We ran PBE+D3 on BaCuO2 in Cmcm, no. 63 and found that its heat of formation is -1.64 eV/atom.

We ran r²SCAN+D4 on HS2O3Cl3 in P-1 and found that its heat of formation is -0.60 eV/atom.

We ran r2SCAN on LiZnF3 in Pnma and found that its heat of formation is -2.79 eV/atom.

When CaPb2OsO6 in P21/c is calculated with r2SCAN, the heat of formation is -1.66 eV/atom.

We ran PBE0 on Sr6Lu17AgO32 in Pm, no. 6 and found that its heat of formation is -3.38 eV/atom.

When ErRh3B2 in P6/mmm, no. 191 is calculated with PBE, the heat of formation is -0.72 eV/atom.

When MgH4TeO6 in P1, no. 1 is calculated with r²SCAN+rVV10, the heat of formation is -1.43 eV/atom.

When CuFeSiO4 in I-4, no. 82 is calculated with r²SCAN+U, the heat of formation is -1.93 eV/atom.